Task: estimate the MACE-MPA-0 (machine-learned potential) result for BaAl2SnO6 [P4/mmm].
Answer: G_VRH 36.87 GPa, Young's modulus (Voigt–Reuss–Hill average) 102.9 GPa, elastic tensor component C11 193.6 GPa, elastic tensor component C12 177.6 GPa, elastic tensor component C13 112.8 GPa and elastic tensor component C33 280.3 GPa

Q: What does PET-OMAD-S (machine-learned potential) give for Zr5SiN8 [F-43m, no. 216]?
A: The G_VRH is 102.8 GPa, the Young's modulus (Voigt–Reuss–Hill average) is 266.9 GPa, the elastic tensor component C11 is 339.0 GPa, the elastic tensor component C12 is 160.4 GPa, the elastic tensor component C44 is 113.0 GPa and the Hill-averaged Poisson ratio is 0.298.

Q: What does MACE-MPA-0 (machine-learned potential) give for scandium aluminate [R3c, no. 161]?
A: The G_VRH is 102.8 GPa, the Young's modulus (Voigt–Reuss–Hill average) is 259.0 GPa, the elastic tensor component C11 is 367.6 GPa, the elastic tensor component C12 is 159.9 GPa, the elastic tensor component C13 is 91.52 GPa and the elastic tensor component C33 is 249.0 GPa.
As measured, ScAlO3 (perovskite, Pnma) has a shear modulus of 140 GPa (isotropic aggregate value).

Q: What does PET-OMat-S (machine-learned potential) give for Hf3W3CN5 [P3m1, no. 156]?
A: The G_VRH is 118.8 GPa, the Young's modulus (Voigt–Reuss–Hill average) is 313.9 GPa, the elastic tensor component C11 is 423.5 GPa, the elastic tensor component C12 is 217.4 GPa, the elastic tensor component C13 is 231.2 GPa and the elastic tensor component C33 is 430.8 GPa.

Q: What does PET-OMat-S+D3(BJ) (machine-learned potential) give for cadmium sulfide [Cmcm, no. 63] (on the lattice of MnS) (remark: doubtful)?
A: The G_VRH is 9.09 GPa, the Young's modulus (Voigt–Reuss–Hill average) is 25.94 GPa, the Hill-averaged Poisson ratio is 0.427, the isotropic aggregate VP is 3.593 km/s, the polycrystalline transverse sound velocity is 1.279 km/s and the Debye temperature from elastic constants is 155.4 K.
In experiments on unstrained CdS (P63mc), the Young's modulus is 45 GPa, the longitudinal speed of sound is 4.5 km/s (300 K) and the Debye temperature is 215 K (from elastic constants, low-temperature limit, T = 0). In experiments on unstrained CdS (hexagonal, P63mc), the shear modulus is 15 GPa (polycrystal, 293 K) and the Poisson's ratio is 0.38 (polycrystal, 293 K). In experiments on unstrained CdS (wurtzite, P63mc), the transverse speed of sound is 1.84 km/s.

Q: What does PET-OMat-S (machine-learned potential) give for B20 osmium monosilicide?
A: The G_VRH is 67.17 GPa, the Young's modulus (Voigt–Reuss–Hill average) is 181.7 GPa, the elastic tensor component C11 is 233.2 GPa, the elastic tensor component C12 is 191.8 GPa, the elastic tensor component C44 is 139.6 GPa and the Hill-averaged Poisson ratio is 0.353.

Task: estimate the MACE-MPA-0 (machine-learned potential) result for Ga3Al4P4As3 [R3m, no. 160].
Answer: G_VRH 40.51 GPa, Young's modulus (Voigt–Reuss–Hill average) 104.9 GPa, elastic tensor component C11 149.4 GPa, elastic tensor component C12 59.36 GPa, elastic tensor component C13 48.46 GPa and elastic tensor component C33 153.3 GPa

Q: What does SevenNet-l3i5 (machine-learned potential) give for YLuAl2O6 [P21/c, no. 14]?
A: The G_VRH is 61.63 GPa, the Young's modulus (Voigt–Reuss–Hill average) is 160.2 GPa, the Hill-averaged Poisson ratio is 0.299, the isotropic aggregate VP is 6.185 km/s, the polycrystalline transverse sound velocity is 3.310 km/s and the Debye temperature from elastic constants is 477.9 K.

Task: estimate the PET-OMat-S (machine-learned potential) result for ScBi2FeO6 [R3, no. 146] (remark: not the ground state).
Answer: G_VRH 48.44 GPa, Young's modulus (Voigt–Reuss–Hill average) 125.6 GPa, elastic tensor component C11 205.5 GPa, elastic tensor component C12 104.5 GPa, elastic tensor component C13 49.84 GPa and elastic tensor component C33 141.6 GPa

Task: estimate the PET-OMat-S (machine-learned potential) result for Sn5C3Ge2 [Imm2, no. 44].
Answer: G_VRH 42.81 GPa, Young's modulus (Voigt–Reuss–Hill average) 108.0 GPa, Hill-averaged Poisson ratio 0.261, hardness (Vickers, empirical estimate) 6.464 GPa, isotropic aggregate VP 4.638 km/s and polycrystalline transverse sound velocity 2.638 km/s

Q: What does non-SCC DFTB (tight binding) give for low quartz (silica)?
A: The G_VRH is 35.22 GPa, the Young's modulus (Voigt–Reuss–Hill average) is 71.49 GPa, the elastic tensor component C11 is 73.74 GPa, the elastic tensor component C12 is 1.79 GPa, the elastic tensor component C13 is 0.51 GPa and the elastic tensor component C33 is 68.17 GPa.
In experiments on it, the shear modulus is 45 GPa (quartz), the Young's modulus is 76 GPa (quartz, single crystal, whisker, tensile along whisker axis), the C11 is 86.74 GPa (quartz, single crystal, 298 K), the C12 is 6.7 GPa (α-quartz, single crystal, approximately constant field), the C13 is 11.91 GPa (quartz, single crystal, constant electric field) and the C33 is 106.1 GPa (α (trigonal), single crystal, 298 K).

Q: What does PBEsol give for SnSi7 [I-42m, no. 121]?
A: The G_VRH is 54.24 GPa, the Young's modulus (Voigt–Reuss–Hill average) is 134.1 GPa, the elastic tensor component C11 is 139.3 GPa, the elastic tensor component C12 is 57.11 GPa and the elastic tensor component C13 is 57.55 GPa.

Task: estimate the SevenNet-l3i5 (machine-learned potential) result for Sr2CaHf3O9 [P4/mmm, no. 123].
Answer: G_VRH 91.51 GPa, Young's modulus (Voigt–Reuss–Hill average) 231.9 GPa, elastic tensor component C11 344.7 GPa, elastic tensor component C12 77.16 GPa, elastic tensor component C13 76.19 GPa and elastic tensor component C33 345.5 GPa

Q: What does GFN1-xTB (tight binding) give for Ga2PAs [R3m, no. 160]?
A: The G_VRH is 33.65 GPa, the Young's modulus (Voigt–Reuss–Hill average) is 85.57 GPa, the elastic tensor component C11 is 112.5 GPa, the elastic tensor component C12 is 41.01 GPa, the elastic tensor component C13 is 33.25 GPa and the elastic tensor component C33 is 121.6 GPa.

Q: What does PBEsol give for Ga2AlAs2Sb [P3m1]?
A: The G_VRH is 35.49 GPa, the Young's modulus (Voigt–Reuss–Hill average) is 89.43 GPa, the elastic tensor component C11 is 114.4 GPa, the elastic tensor component C12 is 39.99 GPa, the elastic tensor component C13 is 31.00 GPa and the elastic tensor component C33 is 125.5 GPa.

Task: estimate the PET-OMat-S (machine-learned potential) result for FePd3B4 [Pm, no. 6].
Answer: G_VRH 65.43 GPa and Young's modulus (Voigt–Reuss–Hill average) 176.6 GPa

Task: estimate the SevenNet-l3i5+D3(BJ) (machine-learned potential) result for HgCdSeTe [R3m, no. 160].
Answer: G_VRH 10.04 GPa, Young's modulus (Voigt–Reuss–Hill average) 27.86 GPa, elastic tensor component C11 59.57 GPa, elastic tensor component C12 34.86 GPa, elastic tensor component C13 30.02 GPa and elastic tensor component C33 61.23 GPa

Q: What does PET-OMat-S (machine-learned potential) give for Pt3CoGeSi3 [Pm]?
A: The G_VRH is 69.64 GPa, the Young's modulus (Voigt–Reuss–Hill average) is 183.6 GPa, the Hill-averaged Poisson ratio is 0.318, the isotropic aggregate VP is 4.814 km/s, the polycrystalline transverse sound velocity is 2.487 km/s and the Debye temperature from elastic constants is 337.9 K.

Task: estimate the MACE-MPA-0 (machine-learned potential) result for MoW2N3 [I4/mmm, no. 139].
Answer: G_VRH 88.99 GPa, Young's modulus (Voigt–Reuss–Hill average) 248.4 GPa, elastic tensor component C11 543.1 GPa, elastic tensor component C12 430.4 GPa, elastic tensor component C13 255.6 GPa and elastic tensor component C33 616.7 GPa

Task: estimate the Stillinger-Weber (force field) result for Hg3Cd3SeTe5 [P3m1, no. 156].
Answer: G_VRH 18.14 GPa, Young's modulus (Voigt–Reuss–Hill average) 47.86 GPa, elastic tensor component C11 69.67 GPa, elastic tensor component C12 32.73 GPa, elastic tensor component C13 29.75 GPa and elastic tensor component C33 73.22 GPa

Task: estimate the MACE-MPA-0 (machine-learned potential) result for Ga3LuO6 [Cm, no. 8].
Answer: G_VRH 56.32 GPa and Young's modulus (Voigt–Reuss–Hill average) 148.1 GPa

Task: estimate the MACE-MPA-0 (machine-learned potential) result for Pb2HfSnO6 [P4/mmm, no. 123].
Answer: G_VRH 79.31 GPa, Young's modulus (Voigt–Reuss–Hill average) 203.9 GPa, elastic tensor component C11 265.8 GPa, elastic tensor component C12 119.1 GPa, elastic tensor component C13 94.68 GPa and elastic tensor component C33 277.7 GPa

Task: estimate the SevenNet-0 (machine-learned potential) result for MgCdHfGeO6 [R3, no. 146].
Answer: G_VRH 79.11 GPa, Young's modulus (Voigt–Reuss–Hill average) 205.4 GPa, elastic tensor component C11 294.8 GPa, elastic tensor component C12 126.8 GPa, elastic tensor component C13 111.1 GPa and elastic tensor component C33 246.7 GPa

Q: What does MACE-MPA-0 (machine-learned potential) give for WZrSi2 [Pmc21]?
A: The G_VRH is 56.79 GPa, the Young's modulus (Voigt–Reuss–Hill average) is 151.8 GPa, the Hill-averaged Poisson ratio is 0.337, the isotropic aggregate VP is 5.147 km/s, the polycrystalline transverse sound velocity is 2.554 km/s and the Debye temperature from elastic constants is 340.1 K.

Task: estimate the PBE result for MgHgSe2 [P-4m2, no. 115].
Answer: G_VRH 14.80 GPa, Young's modulus (Voigt–Reuss–Hill average) 39.89 GPa, elastic tensor component C11 69.76 GPa, elastic tensor component C12 25.93 GPa and elastic tensor component C13 37.48 GPa

Task: estimate the MACE-MPA-0 (machine-learned potential) result for ruthenium dioxide [Pa-3, no. 205].
Answer: G_VRH 115.3 GPa, Young's modulus (Voigt–Reuss–Hill average) 304.7 GPa, elastic tensor component C11 448.6 GPa, elastic tensor component C12 202.8 GPa, elastic tensor component C44 110.5 GPa and Hill-averaged Poisson ratio 0.322
In experiments on it, the C44 is 144 GPa (cubic Pa-3, Brillouin scattering).

Q: What does MACE-MPA-0 (machine-learned potential) give for InCu7O4 [C2/m, no. 12]?
A: The G_VRH is 8.00 GPa, the Young's modulus (Voigt–Reuss–Hill average) is 23.07 GPa, the Hill-averaged Poisson ratio is 0.442, the isotropic aggregate VP is 3.575 km/s, the polycrystalline transverse sound velocity is 1.157 km/s and the Debye temperature from elastic constants is 161.0 K.

Q: What does PET-OMat-S (machine-learned potential) give for NbCrAlC [P63mc, no. 186]?
A: The G_VRH is 105.2 GPa, the Young's modulus (Voigt–Reuss–Hill average) is 257.5 GPa, the elastic tensor component C11 is 289.0 GPa, the elastic tensor component C12 is 81.60 GPa, the elastic tensor component C13 is 101.1 GPa and the elastic tensor component C33 is 253.9 GPa.

Task: estimate the AM05 result for In2GaAlSb4 [P-42m, no. 111].
Answer: G_VRH 24.06 GPa, Young's modulus (Voigt–Reuss–Hill average) 60.22 GPa, elastic tensor component C11 63.86 GPa, elastic tensor component C12 31.49 GPa, elastic tensor component C13 27.86 GPa and elastic tensor component C33 61.96 GPa

Task: estimate the PBE+D3 result for Sb2O2BrI [P4mm, no. 99].
Answer: G_VRH 14.45 GPa, Young's modulus (Voigt–Reuss–Hill average) 38.71 GPa, elastic tensor component C11 112.9 GPa, elastic tensor component C12 50.83 GPa and elastic tensor component C13 20.07 GPa

Task: estimate the PET-OMat-S (machine-learned potential) result for RhAl2Ni [P3m1].
Answer: G_VRH 64.02 GPa, Young's modulus (Voigt–Reuss–Hill average) 166.8 GPa, elastic tensor component C11 211.2 GPa, elastic tensor component C12 89.57 GPa, elastic tensor component C13 92.69 GPa and elastic tensor component C33 317.9 GPa

Q: What does MACE-MPA-0 (machine-learned potential) give for Ir4NiSi10 [I4/m, no. 87]?
A: The G_VRH is 34.23 GPa, the Young's modulus (Voigt–Reuss–Hill average) is 96.59 GPa, the elastic tensor component C11 is 218.7 GPa, the elastic tensor component C12 is 155.9 GPa, the elastic tensor component C13 is 166.1 GPa and the elastic tensor component C33 is 217.3 GPa.